Compound & Symmetry & Functional & Remark & Result \\
\hline
EuNa3Cl6 & R-3 & DFT (r2SCAN) & the magnetic order is undecided & maximum local magnetic moment 6.14 Bohr magnetons; μ_0M_s 0.26 T; energy advantage of parallel spin alignment over the best alternative arrangement 0.0 meV per magnetic atom \\
KV2O4 & C2/m & DFT (PBE) & - & maximum local magnetic moment 1.12 Bohr magnetons; μ_0M_s 0.37 T; unsigned degree of spin polarisation at EF 100 %; energy advantage of parallel spin alignment over the best alternative arrangement 0.0 meV per magnetic atom \\